Relaxed structures from a DFT study of C on As's site next to Ga on As's site in GaAs (F-43m)

They can include metastable forms and reference structures, such as a clean host or a free molecule. Learned potentials proposed many of the starting structures, and made any amorphous part.

A periodic cell (As126CGa129, charge -1), relaxed in HSE06:
256
Lattice="-11.3671 11.3671 11.3671 11.3671 -11.3671 11.3671 11.3671 11.3671 -11.3671" pbc="T T T"
Ga 8.542 11.354 -8.53
As 9.97 9.918 -7.11
As 7.113 12.781 -7.11
Ga 5.681 5.686 -5.681
Ga 11.383 5.684 -5.677
Ga 8.526 8.523 -5.684
Ga 14.209 8.473 -5.683
Ga 11.375 11.349 -5.684
Ga 5.686 11.37 -5.686
As 7.101 4.261 -4.259
As 15.664 6.985 -4.298
As 4.263 7.11 -4.255
As 9.945 7.1 -4.266
As 7.104 9.948 -4.262
As 12.799 9.92 -4.263
As 4.269 12.798 -4.265
As 9.95 12.778 -4.262
Ga 16.949 2.91 -2.904
Ga 5.68 2.836 -2.837
Ga 8.525 5.681 -2.842
Ga 14.176 5.653 -2.841
Ga 5.679 8.54 -2.829
Ga 11.357 8.521 -2.839
Ga 2.853 11.38 -2.841
Ga 8.518 11.372 -2.836
Ga 5.68 14.221 -2.837
Ga 2.843 17.046 -2.837
As 18.434 1.467 -1.459
As 12.788 1.426 -1.427
As 4.26 4.26 -1.417
As 9.966 4.257 -1.444
As 15.577 4.261 -1.383
As 1.429 7.11 -1.413
As 7.101 7.102 -1.423
As 12.779 7.104 -1.424
As 9.94 9.948 -1.422
As 4.267 9.974 -1.398
As 7.096 12.796 -1.415
As 4.259 15.632 -1.411
As 1.422 18.47 -1.414
Ga 17.057 0.021 -0.02
Ga 2.838 2.834 0.002
Ga 8.537 2.84 -0.012
Ga 14.18 2.847 0.026
Ga 0.019 5.683 0.02
Ga 5.681 5.684 0.003
Ga 11.359 5.684 0.001
Ga 17.043 5.682 -0.008
Ga 2.846 8.532 0.004
Ga 8.514 8.527 -0.003
Ga 14.204 8.518 -0.001
Ga -0.001 11.369 0
Ga 5.673 11.414 0.043
Ga 11.357 11.371 0.001
Ga 2.835 14.196 0.008
Ga 8.481 14.214 0.042
Ga 0.033 17.048 0.034
Ga 2.85 19.844 0.046
Ga 0.001 22.73 0.002
As 18.472 -1.414 1.413
As 4.262 1.41 1.425
As 9.941 1.413 1.423
As 15.625 1.421 1.421
As 21.309 1.422 1.412
As 1.438 4.259 1.439
As 7.11 4.26 1.415
As 12.761 4.265 1.444
As -1.414 7.11 1.43
As 4.266 7.108 1.427
As 9.938 7.11 1.421
As 15.625 7.103 1.425
As 7.093 9.946 1.413
As 12.782 9.948 1.418
As 1.422 9.95 1.423
As -1.415 18.47 1.423
As 1.425 21.3 1.426
As 4.262 12.853 1.477
As 1.46 15.62 1.461
As 7.027 15.609 1.481
As 4.243 18.386 1.487
Ga 2.848 -0.021 2.85
Ga 8.522 -0.015 2.846
Ga 14.207 -0.001 2.84
Ga 0.001 2.834 2.839
Ga 5.686 2.838 2.84
Ga 17.052 2.841 2.838
Ga 8.518 5.689 2.844
Ga 14.197 5.69 2.847
Ga 0.003 8.532 2.847
Ga 11.344 8.548 2.847
Ga 2.833 11.39 2.834
Ga 8.466 11.407 2.831
Ga 0.007 14.196 2.836
Ga -2.838 17.046 2.844
Ga 11.348 2.839 2.856
Ga 2.853 5.684 2.854
Ga 5.675 8.54 2.851
Ga -2.842 11.38 2.854
Ga 0.045 19.844 2.851
Ga 5.442 14.422 3.049
Ga 3.014 16.796 3.015
As 7.026 12.846 4.206
C 4.209 15.594 4.21
As 1.486 18.386 4.245
As 4.269 -1.457 4.27
As 9.916 -1.461 4.268
As 15.632 -1.42 4.26
As 1.424 1.41 4.264
As 7.102 1.412 4.264
As 12.774 1.41 4.265
As -1.418 4.26 4.261
As 4.272 4.26 4.273
As 9.933 4.265 4.272
As 15.625 4.263 4.262
As -4.256 7.11 4.264
As 1.426 7.108 4.267
As 7.103 7.114 4.266
As 12.772 7.117 4.264
As -1.399 9.974 4.268
As 4.263 9.972 4.264
As 9.914 9.984 4.257
As -4.266 12.798 4.27
As 1.476 12.854 4.263
As -1.412 15.632 4.26
Ga 5.223 16.959 5.224
Ga 3.048 14.422 5.443
Ga 8.503 -2.898 5.717
Ga 14.212 -2.842 5.68
Ga 5.678 -0.015 5.679
Ga 11.351 -0.022 5.683
Ga -2.838 2.836 5.681
Ga 2.839 2.838 5.687
Ga 8.518 2.838 5.688
Ga 14.201 2.839 5.682
Ga -5.682 5.686 5.682
Ga 0.002 5.684 5.682
Ga 5.691 5.689 5.692
Ga 11.36 5.69 5.688
Ga -2.83 8.54 5.68
Ga 2.85 8.54 5.676
Ga 8.519 8.546 5.686
Ga 14.2 8.53 5.688
Ga -5.687 11.37 5.687
Ga 0.042 11.414 5.674
Ga 5.685 11.417 5.686
Ga -2.838 14.221 5.681
As 4.205 12.846 7.028
As 1.479 15.609 7.028
As 12.783 -7.104 7.104
As 9.989 -4.24 7.128
As 7.1 -1.433 7.101
As 12.809 -1.405 7.103
As 4.263 1.412 7.103
As 9.941 1.414 7.104
As -4.26 4.261 7.102
As 1.414 4.26 7.111
As 7.113 4.265 7.114
As 12.783 4.264 7.104
As -1.424 7.102 7.102
As 4.265 7.114 7.104
As 9.943 7.116 7.107
As 15.626 7.105 7.104
As -4.263 9.948 7.105
As 1.411 9.946 7.094
As 7.098 9.97 7.099
As -7.111 12.781 7.114
As -1.416 12.796 7.097
Ga 7.272 -7.218 7.273
Ga 11.341 -8.518 8.52
Ga 14.204 -5.684 8.526
Ga 8.534 -5.635 8.535
Ga 5.716 -2.898 8.504
Ga 11.396 -2.819 8.525
Ga 2.845 -0.015 8.523
Ga 8.527 -0.012 8.528
Ga -0.013 2.84 8.538
Ga 5.687 2.838 8.519
Ga 11.364 2.84 8.525
Ga -2.843 5.681 8.526
Ga 2.843 5.689 8.519
Ga 8.538 5.689 8.539
Ga -5.685 8.523 8.528
Ga -0.004 8.527 8.515
Ga 5.685 8.546 8.52
Ga 11.364 8.534 8.534
Ga -8.531 11.354 8.543
Ga -2.837 11.372 8.519
Ga 2.829 11.407 8.467
Ga 8.512 11.408 8.513
Ga 0.041 14.214 8.482
As 12.778 -9.945 9.943
As 4.267 -1.461 9.917
As 1.422 1.413 9.942
As 7.103 1.414 9.942
As 12.785 1.422 9.942
As 4.271 4.265 9.934
As -4.267 7.1 9.946
As 1.42 7.11 9.939
As 7.106 7.116 9.944
As -1.423 9.948 9.941
As 4.256 9.984 9.915
As 9.936 9.967 9.937
As 9.965 -7.077 9.966
As 7.127 -4.24 9.99
As 9.951 -1.423 9.952
As -1.445 4.257 9.967
As 9.964 4.266 9.965
As -7.111 9.918 9.971
As -4.263 12.778 9.951
Ga 8.519 -8.518 11.342
Ga 2.854 2.839 11.349
Ga 2.846 8.548 11.345
Ga 8.524 -2.819 11.397
Ga 5.682 -0.022 11.352
Ga 8.524 2.84 11.365
Ga -5.678 5.684 11.384
Ga 0 5.684 11.36
Ga 5.687 5.69 11.361
Ga -2.84 8.521 11.358
Ga 8.533 8.534 11.365
Ga -5.685 11.349 11.377
Ga 0 11.371 11.358
As 7.103 -7.104 12.784
As 7.102 -1.405 12.81
As -1.428 1.426 12.789
As 4.264 1.409 12.775
As 9.941 1.422 12.786
As 1.443 4.265 12.762
As 7.103 4.264 12.784
As -1.425 7.104 12.781
As 4.263 7.118 12.773
As -4.264 9.92 12.8
As 1.417 9.948 12.784
Ga 8.525 -5.684 14.205
Ga 5.679 -2.842 14.213
Ga 2.839 -0.001 14.208
Ga 0.025 2.847 14.181
Ga 5.681 2.839 14.202
Ga -2.842 5.653 14.177
Ga 2.846 5.69 14.198
Ga -5.684 8.473 14.211
Ga -0.002 8.518 14.205
Ga 5.687 8.53 14.202
As 4.259 -1.42 15.633
As 1.42 1.421 15.626
As -1.384 4.261 15.578
As 4.261 4.263 15.626
As 1.424 7.103 15.627
As 7.103 7.105 15.627
As -4.299 6.985 15.665
Ga -2.905 2.91 16.95
Ga -0.009 5.682 17.044
Ga -0.021 0.021 17.059
Ga 2.836 2.841 17.053
As -1.46 1.467 18.435
As 1.412 -1.414 18.473

A periodic cell (As126CGa129, charge +1), relaxed in DD-r2SCAN (8.6% exact exchange):
256
Lattice="-11.3151 11.3151 11.3151 11.3151 -11.3151 11.3151 11.3151 11.3151 -11.3151" pbc="T T T"
Ga 11.32 8.492 -8.485
Ga 8.492 11.321 -8.485
As 7.103 7.103 -7.061
As 12.733 7.076 -7.071
As 9.914 9.914 -7.072
As 7.075 12.734 -7.071
Ga 11.326 5.666 -5.648
Ga 8.513 8.513 -5.64
Ga 5.665 11.326 -5.648
As 12.733 4.249 -4.232
As 7.078 4.265 -4.237
As 4.264 7.078 -4.237
As 9.911 7.079 -4.235
As 7.078 9.912 -4.235
As 4.248 12.734 -4.232
Ga 11.315 2.831 -2.826
Ga 16.972 2.829 -2.827
Ga 8.499 5.67 -2.816
Ga 14.143 5.671 -2.81
Ga 5.67 8.499 -2.816
Ga 11.323 8.492 -2.817
Ga 2.831 11.316 -2.826
Ga 8.492 11.323 -2.817
Ga 5.67 14.144 -2.81
Ga 2.828 16.972 -2.827
As 12.729 1.413 -1.411
As 4.236 4.237 -1.425
As 9.905 4.242 -1.41
As 15.558 4.244 -1.41
As 7.073 7.073 -1.41
As 12.733 7.091 -1.388
As 4.241 9.905 -1.41
As 9.898 9.899 -1.41
As 1.412 12.73 -1.411
As 7.091 12.733 -1.388
As 4.244 15.558 -1.41
Ga 11.305 0.003 -0.004
Ga 2.822 2.822 -0.008
Ga 8.466 2.83 -0.02
Ga 14.143 2.832 0.003
Ga 5.653 5.653 -0.008
Ga 11.316 5.661 0.008
Ga 16.965 5.661 0.008
Ga 2.829 8.467 -0.02
Ga 8.485 8.486 0.007
Ga 0.003 11.306 -0.004
Ga 5.66 11.317 0.008
Ga 11.3 11.3 0.024
Ga 2.832 14.143 0.003
Ga 5.661 16.966 0.008
As 12.73 -1.412 1.422
As 18.392 -1.409 1.41
As 4.24 1.412 1.409
As 9.888 1.416 1.405
As 15.565 1.416 1.408
As 1.412 4.241 1.409
As 7.065 4.24 1.41
As 12.729 4.242 1.419
As 4.239 7.066 1.41
As 9.894 7.065 1.415
As 15.549 7.074 1.425
As 1.415 9.889 1.405
As 7.064 9.895 1.415
As -1.412 12.731 1.422
As 4.242 12.73 1.419
As 7.074 15.549 1.425
As 1.416 15.566 1.408
As -1.41 18.392 1.41
Ga 2.832 -0.003 2.828
Ga 8.482 -0.003 2.82
Ga 14.147 0.013 2.83
Ga -0.004 2.833 2.828
Ga 5.654 2.825 2.824
Ga 11.306 2.831 2.825
Ga 16.975 2.831 2.828
Ga 2.825 5.655 2.824
Ga 8.48 5.655 2.827
Ga 14.134 5.661 2.842
Ga -0.003 8.483 2.82
Ga 5.654 8.48 2.827
Ga 11.294 8.489 2.828
Ga 2.83 11.307 2.825
Ga 8.488 11.295 2.828
Ga 0.012 14.148 2.83
Ga 5.66 14.135 2.842
Ga 2.831 16.976 2.828
Ga 16.991 -2.804 2.853
Ga -2.805 16.991 2.853
As 4.25 -1.423 4.24
As 15.56 -1.4 4.248
As 1.42 1.42 4.24
As 7.071 1.41 4.243
As 12.725 1.418 4.245
As 4.247 4.248 4.241
As 9.896 4.242 4.243
As 15.559 4.243 4.246
As -1.423 4.251 4.24
As 1.409 7.072 4.243
As 7.082 7.083 4.244
As 12.723 7.079 4.247
As 4.241 9.897 4.243
As 9.928 9.928 4.247
As 1.418 12.725 4.245
As 7.078 12.723 4.247
As -1.401 15.56 4.248
As 4.242 15.559 4.246
As 12.724 -4.256 4.295
As 9.898 -1.418 4.253
As -1.419 9.899 4.253
As -4.257 12.725 4.295
Ga 5.658 -5.658 5.663
Ga 2.832 -2.825 5.661
Ga 8.481 -2.842 5.66
Ga 14.17 -2.815 5.677
Ga 0.01 0.011 5.661
Ga 5.656 -0.004 5.656
Ga 11.313 0.002 5.663
Ga -2.825 2.832 5.661
Ga 2.833 2.834 5.655
Ga 8.485 2.827 5.655
Ga 14.145 2.83 5.665
Ga -5.659 5.659 5.664
Ga -0.005 5.656 5.656
Ga 5.664 5.665 5.653
Ga 11.314 5.659 5.654
Ga -2.842 8.482 5.66
Ga 2.826 8.485 5.655
Ga 8.508 8.509 5.651
Ga 0.002 11.314 5.663
Ga 5.659 11.315 5.654
Ga 2.829 14.145 5.665
Ga -2.816 14.171 5.677
As 9.898 -4.253 7.071
As 4.241 -4.24 7.079
As 1.417 -1.411 7.076
As 7.067 -1.418 7.076
As 12.726 -1.414 7.075
As -1.411 1.418 7.076
As 4.241 1.412 7.071
As 9.889 1.412 7.082
As -4.24 4.242 7.079
As 1.411 4.242 7.071
As 7.072 4.244 7.071
As 12.724 4.244 7.076
As -1.418 7.068 7.076
As 4.243 7.073 7.071
As 9.902 7.077 7.068
As 15.554 7.069 7.073
As -4.254 9.899 7.071
As 1.411 9.889 7.082
As 7.076 9.902 7.068
As -1.415 12.727 7.075
As 4.243 12.724 7.076
As 7.069 15.555 7.073
Ga 14.154 -5.701 8.433
Ga 11.32 8.524 8.445
Ga 8.524 11.32 8.444
Ga -5.701 14.155 8.433
Ga 8.479 -5.662 8.488
Ga 5.654 -2.827 8.496
Ga 11.314 -2.84 8.483
Ga 2.822 0.008 8.492
Ga 8.474 -0.006 8.498
Ga 0.007 2.823 8.492
Ga 5.658 2.825 8.478
Ga 11.312 2.824 8.489
Ga -2.827 5.655 8.497
Ga 2.824 5.659 8.478
Ga 8.487 5.662 8.48
Ga -5.663 8.48 8.488
Ga -0.006 8.474 8.498
Ga 5.661 8.487 8.48
Ga -2.841 11.315 8.483
Ga 2.823 11.312 8.489
As 9.913 -7.076 9.879
As 12.736 -4.273 9.865
As 7.066 -4.243 9.906
As 4.225 -1.413 9.913
As 9.896 -1.42 9.903
As 1.406 1.406 9.916
As 7.042 1.412 9.928
As -1.413 4.225 9.914
As 4.236 4.237 9.89
As 9.896 4.251 9.905
As 1.411 7.042 9.928
As -4.244 7.067 9.906
As 7.073 7.074 9.902
As 12.725 7.094 9.875
As -7.077 9.913 9.879
As -1.421 9.897 9.903
As 4.251 9.896 9.905
As 9.904 9.905 9.89
As -4.274 12.737 9.865
As 7.094 12.726 9.875
Ga 8.493 -8.488 11.302
Ga 11.316 -5.665 11.302
Ga 8.48 -2.831 11.318
Ga 5.623 -0.011 11.347
Ga 2.832 2.833 11.308
Ga 8.495 2.813 11.308
Ga -0.011 5.623 11.348
Ga 5.647 5.647 11.286
Ga 11.323 5.673 11.304
Ga -8.489 8.493 11.302
Ga -2.832 8.48 11.318
Ga 2.812 8.495 11.309
Ga 8.492 8.492 11.31
Ga -5.665 11.317 11.302
Ga 5.672 11.323 11.304
Ga 2.815 -2.798 11.365
Ga -2.798 2.816 11.365
As 9.903 -9.898 12.724
As 7.074 -7.071 12.722
As 9.898 -4.246 12.724
As 7.053 -1.414 12.745
As 7.064 4.271 12.746
As -7.072 7.075 12.722
As -1.415 7.054 12.745
As 4.271 7.065 12.747
As -9.899 9.903 12.724
As -4.247 9.899 12.724
As 1.404 -1.374 12.787
As -1.375 1.404 12.787
As 4.11 1.369 12.802
As 1.37 4.111 12.802
Ga 5.781 2.629 13.966
Ga 2.629 5.782 13.967
Ga 8.471 -5.646 14.143
Ga 8.492 -0.011 14.133
Ga -5.647 8.471 14.143
Ga -0.012 8.493 14.133
Ga 5.601 -2.795 14.161
Ga -2.795 5.601 14.161
Ga 2.532 0.157 14.389
Ga 0.157 2.532 14.389
As 4.156 -1.361 15.546
C 1.311 1.311 15.537
As -1.361 4.156 15.546
As 7.045 -4.224 15.555
As -4.224 7.046 15.555
Ga 4.127 4.127 15.86
Ga 0.157 0.157 16.745
Ga 2.471 2.471 16.651
Ga 5.678 5.679 16.932
Ga 2.823 -2.821 16.985
Ga 5.599 -0.031 16.989
Ga -2.821 2.823 16.985
Ga -0.031 5.599 16.989
As 1.389 -1.357 18.315
As -1.358 1.39 18.314
As 4.166 1.462 18.284
As 1.461 4.167 18.284
Ga 2.809 0 19.762
Ga 0 2.81 19.762
As 1.415 1.415 21.197
Ga 0.001 0.002 22.621

A periodic cell (As126CGa129, net moment 1 μB), relaxed in DD-r2SCAN (8.6% exact exchange):
256
Lattice="-11.3151 11.3151 11.3151 11.3151 -11.3151 11.3151 11.3151 11.3151 -11.3151" pbc="T T T"
Ga 8.502 11.302 -8.483
As 9.925 9.873 -7.075
As 7.08 12.72 -7.072
Ga 5.654 5.661 -5.656
Ga 11.329 5.663 -5.656
Ga 14.146 8.444 -5.667
Ga 8.487 8.484 -5.657
Ga 5.657 11.315 -5.656
Ga 11.324 11.299 -5.659
As 15.602 6.959 -4.286
As 7.068 4.244 -4.242
As 4.242 7.078 -4.237
As 9.901 7.068 -4.247
As 7.071 9.901 -4.243
As 12.744 9.876 -4.244
As 4.246 12.735 -4.245
As 9.906 12.719 -4.243
Ga 5.655 2.826 -2.826
Ga 14.114 5.639 -2.849
Ga 2.825 5.659 -2.826
Ga 8.487 5.655 -2.832
Ga 5.654 8.5 -2.817
Ga 11.31 8.482 -2.83
Ga 2.834 11.323 -2.827
Ga 8.481 11.318 -2.825
Ga 5.653 14.154 -2.826
Ga 2.831 16.968 -2.827
As 12.737 1.425 -1.427
As 18.394 1.438 -1.431
As 4.24 4.241 -1.413
As 9.923 4.238 -1.44
As 15.542 4.264 -1.403
As 1.421 7.079 -1.408
As 7.069 7.067 -1.42
As 12.729 7.069 -1.421
As 4.247 9.927 -1.395
As 9.898 9.9 -1.417
As 7.064 12.736 -1.412
As 4.24 15.56 -1.408
As 1.418 18.383 -1.409
Ga 16.967 0.005 -0.004
Ga 2.824 2.825 0
Ga 8.498 2.827 -0.015
Ga 14.134 2.828 0.013
Ga 0.021 5.669 0.026
Ga 5.656 5.657 0
Ga 11.312 5.657 -0.006
Ga 2.834 8.496 0.004
Ga 8.479 8.483 -0.01
Ga 14.141 8.482 -0.003
Ga 0.002 11.322 0.002
Ga 11.307 11.317 -0.003
Ga 5.647 11.36 0.036
Ga 2.821 14.134 0.003
Ga 8.44 14.15 0.035
Ga 0.034 16.97 0.032
Ga 2.835 19.759 0.039
Ga 0.003 22.625 0.003
As 18.392 -1.41 1.409
As -1.413 1.411 1.415
As 4.242 1.407 1.415
As 9.899 1.408 1.412
As 15.559 1.417 1.417
As 1.428 4.241 1.43
As 7.079 4.24 1.405
As 12.721 4.247 1.421
As -1.407 7.083 1.429
As 4.245 7.072 1.416
As 9.897 7.075 1.41
As 15.552 7.076 1.424
As 1.415 9.906 1.415
As 7.059 9.892 1.397
As 12.725 9.902 1.41
As -1.416 12.733 1.415
As 9.891 12.734 1.411
As -1.407 18.383 1.418
As 1.419 21.204 1.418
As 4.24 12.792 1.461
As 6.994 15.54 1.466
As 1.456 15.552 1.452
As 4.226 18.31 1.471
Ga 2.834 -0.014 2.833
Ga 8.483 -0.012 2.831
Ga 14.139 -0.004 2.83
Ga 0.004 2.825 2.832
Ga 5.66 2.828 2.823
Ga 11.307 2.824 2.832
Ga 16.977 2.828 2.835
Ga -2.824 5.663 2.835
Ga 2.839 5.66 2.839
Ga 8.484 5.659 2.826
Ga 14.136 5.663 2.836
Ga 0.007 8.498 2.839
Ga 5.651 8.492 2.831
Ga 11.297 8.502 2.828
Ga -2.825 11.335 2.846
Ga 2.821 11.338 2.817
Ga 8.438 11.334 2.799
Ga 0.01 14.137 2.822
Ga -2.825 16.968 2.831
Ga 0.043 19.757 2.835
Ga 5.409 14.362 3.012
Ga 3.001 16.736 2.992
As 18.386 -4.242 4.24
As 9.87 -1.451 4.249
As 4.25 -1.441 4.246
As 15.556 -1.416 4.243
As 1.419 1.406 4.245
As 7.07 1.41 4.24
As 12.717 1.404 4.244
As -1.411 4.241 4.246
As 9.896 4.244 4.243
As 15.555 4.244 4.246
As -4.235 7.082 4.248
As 1.418 7.074 4.247
As 7.071 7.075 4.242
As 12.715 7.083 4.244
As 4.237 9.912 4.236
As 9.87 9.929 4.233
As 1.474 12.796 4.243
As 6.97 12.756 4.154
C 4.196 15.531 4.184
As -1.404 15.561 4.24
As 1.479 18.308 4.223
As 4.252 4.241 4.251
As -1.39 9.932 4.251
As -4.247 12.743 4.253
Ga 5.212 16.89 5.192
Ga 3.025 14.374 5.405
Ga 8.4 14.109 5.542
Ga 5.662 11.331 5.645
Ga 0.044 11.367 5.648
Ga 11.294 -5.666 5.664
Ga 8.456 -2.876 5.687
Ga 14.139 -2.833 5.657
Ga 5.652 -0.006 5.651
Ga 11.297 -0.02 5.657
Ga -2.825 2.824 5.658
Ga 2.827 2.828 5.661
Ga 8.483 2.826 5.657
Ga 14.136 2.825 5.658
Ga -5.655 5.663 5.658
Ga 0.003 5.659 5.659
Ga 5.666 5.659 5.664
Ga 11.31 5.66 5.659
Ga -2.814 8.506 5.657
Ga 2.837 8.493 5.65
Ga 8.484 8.493 5.655
Ga 14.136 8.492 5.659
Ga -5.659 11.32 5.661
Ga 11.299 11.326 5.652
Ga -2.825 14.158 5.655
As 4.207 12.793 6.966
As 1.473 15.541 6.992
As 12.725 -7.07 7.072
As 9.913 -4.235 7.1
As 7.067 -1.418 7.068
As 12.738 -1.407 7.071
As 4.243 1.41 7.07
As 9.896 1.41 7.07
As -4.24 4.243 7.07
As 1.408 4.241 7.079
As 7.081 4.244 7.08
As 12.726 4.244 7.07
As -1.412 7.076 7.071
As 4.245 7.075 7.071
As 9.899 7.077 7.074
As -4.243 9.906 7.072
As 1.418 9.91 7.059
As 7.067 9.91 7.064
As 12.718 9.908 7.073
As -7.078 12.724 7.081
As -1.408 12.739 7.064
Ga 7.276 -7.171 7.227
Ga 2.828 11.355 8.439
Ga 0.04 14.152 8.439
Ga 11.295 -8.472 8.484
Ga 5.682 -2.868 8.461
Ga 11.329 -2.813 8.493
Ga 2.831 -0.009 8.483
Ga 8.487 -0.004 8.489
Ga -0.013 2.828 8.498
Ga 5.659 2.826 8.484
Ga 11.312 2.828 8.485
Ga -2.828 5.66 8.486
Ga 2.829 5.659 8.483
Ga 8.499 5.659 8.499
Ga -5.659 8.488 8.486
Ga 0.003 8.495 8.479
Ga 5.661 8.493 8.482
Ga 11.315 8.487 8.492
Ga -8.492 11.305 8.5
Ga -2.823 11.322 8.479
Ga 8.488 11.322 8.47
Ga 5.552 14.099 8.501
Ga 8.468 -5.588 8.559
As 12.717 -9.898 9.897
As 9.919 -7.045 9.926
As 4.246 -1.446 9.874
As 9.904 -1.408 9.908
As 1.414 1.409 9.897
As 7.071 1.412 9.899
As 12.726 1.416 9.894
As -1.439 4.239 9.92
As 4.244 4.244 9.896
As 9.919 4.246 9.92
As -4.246 7.072 9.897
As 1.414 7.077 9.894
As 7.073 7.076 9.902
As -7.079 9.877 9.921
As -1.413 9.905 9.895
As 4.242 9.932 9.87
As 9.898 9.908 9.898
As -4.243 12.723 9.903
As 7.08 -4.189 9.967
Ga 8.498 -8.469 11.318
Ga 5.661 -5.647 11.329
Ga 5.657 -0.016 11.302
Ga 2.831 2.825 11.308
Ga 8.487 2.829 11.315
Ga -5.653 5.662 11.324
Ga -0.004 5.658 11.309
Ga 5.657 5.66 11.313
Ga -2.828 8.484 11.306
Ga 2.829 8.503 11.299
Ga 8.493 8.486 11.315
Ga -5.661 11.302 11.32
Ga 0.003 11.319 11.306
Ga 8.495 -2.786 11.36
As 7.074 -7.068 12.737
As 4.242 1.406 12.719
As 1.417 4.245 12.719
As 7.07 4.245 12.728
As -1.42 7.07 12.724
As 4.239 7.082 12.719
As -4.243 9.881 12.736
As 1.41 9.902 12.726
As 7.069 -1.389 12.758
Ga 2.826 -0.001 14.141
Ga 0.002 2.828 14.132
Ga 5.655 2.827 14.139
Ga -2.841 5.632 14.11
Ga 2.824 5.661 14.14
Ga -5.665 8.449 14.135
Ga -0.007 8.479 14.142
Ga 5.655 8.488 14.139
Ga 5.657 -2.824 14.152
As -1.421 4.239 15.539
As 4.239 -1.41 15.562
As 1.411 1.417 15.555
As 4.24 4.244 15.556
As -4.282 6.967 15.585
As 1.404 7.065 15.561
Ga 2.825 2.828 16.975
As 4.239 -4.24 18.386
As -1.45 1.45 18.363
